DFT results

## TaN in #189, ε phase, uniaxial tension along [2-1-10], other stresses relaxed
DFT (r2SCAN) results
true stress at 1% tensile strain: 4.57 GPa
true stress at 2.5% tensile strain: 11.2 GPa
true stress at 5% tensile strain: 21.6 GPa
true stress at 7.5% tensile strain: 30.9 GPa
true stress at 10% tensile strain: 39.3 GPa
true stress at 12.5% tensile strain: 46.5 GPa

## Be in #194, under [2-1-10] uniaxial tensile stress
RPBE results
true stress at 1% tensile strain: 2.81 GPa
true stress at 2.5% tensile strain: 6.61 GPa
true stress at 5% tensile strain: 11.8 GPa
true stress at 7.5% tensile strain: 15.8 GPa
true stress at 10% tensile strain: 18.7 GPa
true stress at 12.5% tensile strain: 20.6 GPa

## SnS2 in #164, 1T, tension along [2-1-10], other stresses relaxed
optB88-vdW results
true stress at 1% tensile strain: 1.02 GPa
true stress at 2.5% tensile strain: 2.40 GPa
true stress at 5% tensile strain: 4.34 GPa
true stress at 7.5% tensile strain: 5.85 GPa
true stress at 10% tensile strain: 7.08 GPa
true stress at 12.5% tensile strain: 8.03 GPa

## AlRh in #221, under [111] uniaxial tensile stress
DFT (r2SCAN) results
true stress at 1% tensile strain: 2.96 GPa
true stress at 2.5% tensile strain: 6.83 GPa
true stress at 5% tensile strain: 12.0 GPa
true stress at 7.5% tensile strain: 15.8 GPa
true stress at 10% tensile strain: 18.7 GPa
true stress at 12.5% tensile strain: 20.7 GPa

## ScAl3 in #221, L12 structure, confined uniaxial strain perpendicular to (100), laterally clamped cell
RPBE results
true stress at 1.2% tensile strain: 2.07 GPa
true stress at 3% tensile strain: 4.86 GPa
true stress at 6% tensile strain: 8.64 GPa
true stress at 9% tensile strain: 11.3 GPa
true stress at 12% tensile strain: 12.7 GPa

## ZrN in #225, under [210] uniaxial tensile stress
RPBE results
true stress at 1% tensile strain: 3.50 GPa
true stress at 2.5% tensile strain: 8.40 GPa
true stress at 5% tensile strain: 15.5 GPa
true stress at 7.5% tensile strain: 20.9 GPa
true stress at 10% tensile strain: 24.7 GPa
true stress at 12.5% tensile strain: 27.1 GPa

## RuSi in #221, uniaxial strain ⊥ (111), zero transverse strain
RPBE results
remark: past the first instability in r2SCAN
true stress at 63% tensile strain: 30.1 GPa
true stress at 66% tensile strain: 29.9 GPa
true stress at 69% tensile strain: 29.7 GPa

## ZnO in #186, wurtzite, uniaxial strain perpendicular to the (0001) plane, in-plane lattice parameters fixed
DFT (PBEsol) results
true stress at 1.2% tensile strain: 2.58 GPa
true stress at 3% tensile strain: 6.46 GPa
true stress at 6% tensile strain: 12.6 GPa
true stress at 9% tensile strain: 18.1 GPa
true stress at 12% tensile strain: 22.2 GPa
true stress at 13.4% tensile strain: 22.9 GPa

## GaSb in #216, uniaxial strain ⊥ (100), zero transverse strain
DFT (PBEsol) results
true stress at 1.2% tensile strain: 0.96 GPa
true stress at 3% tensile strain: 2.33 GPa
true stress at 6% tensile strain: 4.44 GPa
true stress at 9% tensile strain: 6.31 GPa
true stress at 12% tensile strain: 7.92 GPa
true stress at 15% tensile strain: 9.32 GPa

## Cu in #225, ordered substitutional alloy with Zr occupying 1/16 of the Cu sites, Cu15Zr (neutral, Fmmm), loaded in tension along [110] with the transverse and shear stresses relaxed
DFT (PBEsol) results
true stress at 1% tensile strain: 1.13 GPa
true stress at 2.5% tensile strain: 2.44 GPa
true stress at 5% tensile strain: 3.61 GPa
true stress at 6.2% tensile strain: 3.77 GPa
true stress at 7.5% tensile strain: 3.67 GPa
true stress at 10% tensile strain: 2.26 GPa

## NiSi2 in #225, C1 (fluorite) structure, fully relaxed tensile deformation in the [111] direction
DFT (PBEsol) results
true stress at 15% tensile strain: 19.0 GPa
true stress at 17.5% tensile strain: 20.7 GPa
true stress at 20% tensile strain: 22.4 GPa
true stress at 22.5% tensile strain: 24.0 GPa
true stress at 25% tensile strain: 25.1 GPa
true stress at 26.2% tensile strain: 25.2 GPa

## Pd in #225, under [111] uniaxial tensile stress
DFT (PBEsol) results
true stress at 1% tensile strain: 1.94 GPa
true stress at 2.5% tensile strain: 4.75 GPa
true stress at 5% tensile strain: 9.17 GPa
true stress at 7.5% tensile strain: 13.3 GPa

## TiN in #225, ordered substitutional alloy with Mo occupying 1/8 of the Ti sites, neutral Ti7MoN8 cell of symmetry Fm-3m, in tension along [100], other stresses relaxed
DFT (r2SCAN) results
true stress at 15% tensile strain: 34.0 GPa
true stress at 17.5% tensile strain: 33.2 GPa

## Ni3Si in #221, L12, pulled along [111], free to relax laterally and in shear
DFT (PBEsol) results
true stress at 1% tensile strain: 3.54 GPa
true stress at 2.5% tensile strain: 8.48 GPa
true stress at 5% tensile strain: 15.6 GPa
true stress at 7.5% tensile strain: 21.6 GPa

## W in #229, ordered substitutional alloy with La occupying 1/16 of the W sites, neutral W15La supercell, space group Pm-3m, uniaxial tension along [100], transverse stresses relaxed
DFT (PBEsol) results
true stress at 10.9% tensile strain: 24.3 GPa
true stress at 12.5% tensile strain: 23.9 GPa
true stress at 15% tensile strain: 22.9 GPa

## P in #64, black phosphorus structure, a < c < b, uniaxial tension along [100], other stresses relaxed
optB88-vdW results
true stress at 15% tensile strain: 12.4 GPa
true stress at 17.5% tensile strain: 14.1 GPa
true stress at 20% tensile strain: 15.7 GPa